r²SCAN+rVV10 predicts that CsBF4 (space group Pnma) has a net moment of 0.00 μB/atom.
DFT-r2SCAN gives HfTlF5 (space group P2_1/c) a volume of 14.8 Å³/atom.
DFT-HSE06 predicts that Gd2OSeF2 (space group P6_3/m) has a calculated band gap of 3.77 eV.
DFT-r2SCAN gives Cs24Cr7O28As (space group P1) an energy of formation of -1.87 eV/atom.
DFT-r2SCAN predicts that V3Fe4Ga (space group R-3m) has a density of 7.37 g/cm³, an energy above competing phases of 69 meV/atom, a cohesive energy of 4.54 eV/atom and a states at Fermi level of 0.85 per eV per atom.
DFT-r2SCAN predicts that Fe2Sr2O7 (space group Fd-3m) has a volume of 11.9 Å³/atom.
DFT-r2SCAN predicts that the defect chalcopyrite Al2CdS4(110) surface has a surface energy of 0.72 J/m2.
DFT-HSE06 gives AcSb (space group Fm-3m) a volume of 39.0 Å³/atom.